HSE run on aluminum on titanium's site in a stack of monoclinic HfO₂(010) sandwiched between TiN(001) electrodes with 3.7 more oxygen atoms per nm², outermost electrode layer at interface 1, site coordinated by 5 N + 1 O, 9.4×10¹³ cm⁻² (remark: one site in one model; only its sign was checked against measurements) finished: shift of the electron barrier (positive if the effective work function rises) = 0.00 eV